Formula  Symmetry  Case  Method  Density of states within about 0.4 eV of the Fermi level [states/eV per atom]
YLaLu2B16  Pm, No. 6  -  DFT (LDA)  0.116
TiZr2HfN4  Cmmm, No. 65  C atom occupying a N lattice site (C_{N}) (next to 2 Hf, 2 Ti and 2 Zr), 6.25% C  DFT-r2SCAN  0.359
BaSrPb6  Fm-3m  -  LAK  0.418
MoNbN2  Pmm2, No. 25  -  DFT-PBE  0.391